Calculations on hexagonal Ba3RhSe5 (space group P63/mcm) with r²SCAN yield an energy of formation of -1.46 eV per atom.